Simulation summary

V4In3 [P6/mmm] | HSE03 (remark: not the ground state; doubtful) | calculated band gap Eg: 0.00 eV
Mg3ZnO4 [Pm] | r²SCAN+D3(BJ)-ATM (remark: without LO-TO splitting) | highest Γ-point phonon frequency: 572 cm-1